Computed values

r2SCAN run on 78° (1 -3 -1)/(-4 2 -1) asymmetric grain boundary in MnP-type RhSi (remark: a lower structure may exist) finished: excess volume per area = 0.25 Å, shortest Si-Si distance = 2.43 Å, shortest Si-Rh distance = 2.26 Å, shortest Rh-Rh distance = 2.71 Å